Calculated properties

cadmium peroxide (Pnnm); r2SCAN+rVV10; ρ<sub>calc</sub> 6.37 g cm⁻³; ΔE vs. competing phases 195 meV atom⁻¹; atomization energy per atom 3.05 eV per atom
CsAg2VSeS3 (Ama2); r2SCAN; r2SCAN electronic dielectric constant 5.29
KCa<sub>11</sub>Sb<sub>6</sub> (I4/mmm); r2SCAN+rVV10; magnetic moment per atom 0.00 Bohr magnetons per atom
Ga<sub>2</sub>Se<sub>5</sub> (C2/m); rev-vdW-DF2; magnetic moment per atom 0.00 Bohr magnetons per atom
TaPd<sub>3</sub>Te (Amm2); PBEsol; magnetic moment per atom 0.00 Bohr magnetons per atom
Na<sub>4</sub>Al<sub>3</sub>Ge<sub>3</sub>HO<sub>12</sub> (P-43n); HSE06; computed band gap E<sub>g</sub> 4.78 eV
4H-gold; r2SCAN; ⟨γ⟩_Wulff 0.93 J m-2; fractional area of the dominant set of symmetry-equivalent faces on the Wulff polyhedron 32 %; flatness of the minimum-surface-energy crystal shape 1.01; equilibrium crystal shape (ECS) elongation 1; sphericity Ψ of the equilibrium particle shape 0.94; formation energy E<sub>f</sub> of 5 nm NPs 0.132 eV per atom; vs observed: Au (fcc, Fm-3m): mean surface energy 1.4 J/m²
Rb<sub>4</sub>Zr<sub>5</sub>O<sub>12</sub> (R-3); r2SCAN+rVV10; magnetic moment per atom 0.00 Bohr magnetons per atom
KLaTe2 (R-3m), (10-14) surface; r2SCAN+rVV10; ionization potential 4.88 eV
tellurium(IV) oxide (P2<sub>1</sub>2<sub>1</sub>2<sub>1</sub>); r2SCAN+rVV10; ⟨γ⟩_Wulff 0.56 J m-2; fractional area of the dominant set of symmetry-equivalent faces on the Wulff polyhedron 49 %; flatness of the minimum-surface-energy crystal shape 1.35; equilibrium crystal shape (ECS) elongation 1.04; sphericity Ψ of the equilibrium particle shape 0.88; formation energy E<sub>f</sub> of 5 nm NPs -1.044 eV per atom
AgGaSi<sub>3</sub>H<sub>2</sub>Br<sub>2</sub>Cl (P-1); HSE06; computed smallest direct band-gap energy E<sub>g</sub>,dir 2.90 eV
In<sub>4</sub>Al<sub>4</sub>SbAs<sub>7</sub> (P222<sub>1</sub>); r2SCAN+rVV10; heat of formation -0.44 eV per atom
K<sub>8</sub>Bi<sub>3</sub>Pa<sub>5</sub>O<sub>24</sub> (P4/m); r2SCAN; cell volume per atom 15.7 A^3/atom
gallium(III) molybdate (R-3); r2SCAN; cell volume per atom 16.3 A^3/atom
Cr<sub>8</sub>PaSn<sub>7</sub>GeAs<sub>7</sub>O<sub>48</sub> (Cmm2); HSE06 (remark: the magnetic order is undecided); max. atomic moment 2.47 μB; net magnetization 0.09 T; energy advantage of parallel spin alignment over the best alternative arrangement -1 meV per magnetic atom
Sr<sub>2</sub>AlHF<sub>6</sub> (Pnma); r2SCAN+rVV10; magnetic moment per atom 0.00 Bohr magnetons per atom
Nb<sub>3</sub>MoBS<sub>4</sub> (310) surface (I4/mcm); r2SCAN; vacuum work function 5.46 eV
(H<sub>3</sub>O)Cd(HCl)BrClF (001) surface (C2/m); r2SCAN+rVV10; depth of the valence band maximum below the vacuum level in semilocal DFT 8.49 eV; depth of the conduction band minimum below the vacuum level in semilocal DFT 5.28 eV
Ir<sub>2</sub>TaMo<sub>3</sub>N<sub>3</sub> (P6<sub>3</sub>mc); r2SCAN; magnetic moment per atom 0.00 Bohr magnetons per atom
Li<sub>2</sub>Mg<sub>30</sub>Zn<sub>8</sub>O<sub>39</sub> (Pmm2); r2SCAN; magnetic moment per atom 0.00 Bohr magnetons per atom
SrNb<sub>2</sub>Se<sub>4</sub> (Pbcm); the study of doping limits (r2SCAN+rVV10, against HSE06's band edges); p-type pinning level E<sub>pin</sub> − E<sub>VBM</sub> -1.33 eV; n-type dopability limit below the conduction-band minimum (CBM) 1.06 eV
Cs<sub>16</sub>W<sub>7</sub>O<sub>29</sub> (Pm); r2SCAN; ρ<sub>calc</sub> 4.98 g cm⁻³; ΔE vs. competing phases 27 meV atom⁻¹; atomization energy per atom 5.16 eV per atom
Cd<sub>7</sub>ZnTe<sub>8</sub> (F-43m); the study of doping limits (r2SCAN+rVV10, against HSE06's band edges); n-type dopability limit below the conduction-band minimum (CBM) -0.16 eV; p-type pinning level E<sub>pin</sub> − E<sub>VBM</sub> -0.25 eV
VSbO5 (Pnna); r2SCAN; heat of formation -1.96 eV per atom